* MgCd2Te3 (space group No. 9), uniaxial strain ε = +1% along [010]: MACE-MPA-0 (machine-learned potential) E(ε) − E(0) 0.362 meV/atom, applied uniaxial stress (σ > 0 for tension) 0.322 GPa
* BaAuAg (space group No. 12), ε = -2.25% along [100], all other strain components zero: MACE-MPA-0 (machine-learned potential) E(ε) − E(0) 2.761 meV/atom, applied uniaxial stress (σ > 0 for tension) -1.342 GPa
* Zr5NiZn4 (space group No. 123), under biaxial strain of +0.8% in the (001) plane: DFT-r2SCAN E(ε) − E(0) 0.651 meV/atom, average in-plane stress (σxx + σyy)/2 (tensile > 0) 0.868 GPa
* CaGeO3 wollastonite (space group P-1), +0.8% biaxial strain in the (001) plane: PET-OMAD-S (machine-learned potential) E(ε) − E(0) 0.920 meV/atom, average in-plane stress (σxx + σyy)/2 (tensile > 0) 1.261 GPa
* VMn2GaO6 (space group No. 146), under biaxial strain of +0.8% in the (0001) plane: MACE-MPA-0 (machine-learned potential) E(ε) − E(0) 1.232 meV/atom, average in-plane stress (σxx + σyy)/2 (tensile > 0) 2.268 GPa
* Y3Sc3Al2N8 (space group No. 160), uniaxial strain ε = -1.5% along [1-100]: DFT-PBEsol E(ε) − E(0) 2.464 meV/atom, applied uniaxial stress (σ > 0 for tension) -4.596 GPa
* Cu2ZnSnS4 (space group I-4), -3.6% uniaxial strain along [110], other dimensions held: SG4 E(ε) − E(0) 10.68 meV/atom, applied uniaxial stress (σ > 0 for tension) -4.786 GPa
* K6OSe2 (space group No. 164), strained +1.5% in shear between [1-100] and [0001]: MACE-MPA-0 (machine-learned potential) E(ε) − E(0) 0.269 meV/atom, shear stress component 0.191 GPa
* post-perovskite Fe2O3, under biaxial strain of -2.4% in the (010) plane: PET-OMat-S (machine-learned potential) E(ε) − E(0) 13.20 meV/atom, average in-plane stress (σxx + σyy)/2 (tensile > 0) -9.279 GPa
* MnGe (space group P213), +2% biaxial strain in the (111) plane: DFT-r2SCAN (remark: doubtful) E(ε) − E(0) 5.823 meV/atom, average in-plane stress (σxx + σyy)/2 (tensile > 0) 2.835 GPa
* Ag7Cu (space group No. 166), -3% biaxial strain in (0001), no Poisson relaxation: DFT-PBEsol (remark: doubtful) E(ε) − E(0) 28.80 meV/atom
* YSc2Al2N5 (space group No. 160), under biaxial strain of -1% in the (0001) plane: DFT-r2SCAN E(ε) − E(0) 3.699 meV/atom, average in-plane stress (σxx + σyy)/2 (tensile > 0) -5.280 GPa